{"compound": "Pd1 Pt1", "space_group": "R3̄m, rhombohedral", "method": "DFT (LDA)", "mean density of states in a window of roughly ±0.2 eV centred on E_F [states/eV per atom]": 2.002, "Fermi velocity averaged over the Fermi surface [10⁵ m/s]": 3.138}
{"compound": "C2 Si1 Ti1", "space_group": "P6₃mc, hexagonal", "method": "DFT (PBE)", "softest optical mode frequency at q = 0 (negative if unstable) [cm-1]": 81.29}
{"compound": "C2 La6 Pb1 Zn1", "space_group": "P4/mmm, tetragonal", "method": "SevenNet-l3i5 (machine-learned potential)", "remark": "without LO-TO splitting", "highest phonon wavenumber at q = 0 (without LO–TO splitting) [cm-1]": 325}
{"compound": "mercuric sulfate (HgSO₄)", "space_group": "F4̄3m, cubic", "method": "DFT (r2SCAN)", "effective mass of electrons [mₑ]": 0.48}